{"formula": "a-In–Ga–Zn–O with cation ratio In:Ga:Zn = 1:3:6", "case": "O atom (bonded to 1 Ga and 2 Zn at 1.86 to 1.96 Å), quenched sample no. 4, free of defects", "xc": "r²SCAN", "remark": "such values missed their lab check; a learned potential made the glass", "¹⁷O quadrupolar coupling constant C_Q [MHz]": 4.08, "quadrupolar asymmetry parameter ηQ": 0.16}